We ran DFT (PBEsol) on rhombohedral Ag3AuTeSe in R3, rhombohedral (+1.6% biaxial strain in the (0001) plane) and found that its lowest optical-branch frequency at the BZ center (negative for an imaginary mode) is 45.34 cm^-1.